Simulation summary

At the r²SCAN level, Ca2AuPb intermetallic [P4/mmm] shows a resistivity at 300 K of a square wire 8 nm wide in r2SCAN of 17.8 μΩ cm.
According to r²SCAN, the lanthanum iridium germanide LaIrGe3 [I4mm] has a resistivity at 300 K of a square wire 8 nm wide in r2SCAN of 37.2 μΩ cm.
According to r²SCAN, NaMg3In2 intermetallic [P4/mmm] has a resistivity at 300 K of a square wire 8 nm wide in r2SCAN of 14.5 μΩ cm.
According to r²SCAN, the ytterbium aluminum silicide YbAlSi [I4_1md] has a resistivity at 300 K of a square wire 8 nm wide in r2SCAN of 41.9 μΩ cm.
At the r²SCAN level, Ti2FeOs intermetallic [Fm-3m] shows a resistivity at 300 K of a square wire 8 nm wide in r2SCAN of 31.4 μΩ cm.
According to r²SCAN, PrPd5Zn2 intermetallic [I4/mmm] has a resistivity at 300 K of a square wire 8 nm wide in r2SCAN of 32.7 μΩ cm.
At the r²SCAN level, LaCu2Al2 intermetallic [I4/mmm] shows a resistivity at 300 K of a square wire 8 nm wide in r2SCAN of 28.0 μΩ cm.
According to r²SCAN, NiAs-type ScTe has a resistivity at 300 K of a square wire 8 nm wide in r2SCAN of 38.4 μΩ cm.
At the r²SCAN level, the ytterbium copper germanide YbCu2Ge2 [I4/mmm] shows a resistivity at 300 K of a square wire 8 nm wide in r2SCAN of 17.5 μΩ cm.
According to r²SCAN, the strontium nitride Sr2N [P-3m1] has a resistivity at 300 K of a square wire 8 nm wide in r2SCAN of 28.1 μΩ cm.
According to r²SCAN, LaRh2Si2 [I4/mmm] has a resistivity at 300 K of a square wire 8 nm wide in r2SCAN of 23.9 μΩ cm.
At the r²SCAN level, the lithium platinum hydride Li2PtH2 [Immm] shows a resistivity at 300 K of a square wire 8 nm wide in r2SCAN of 9.9 μΩ cm.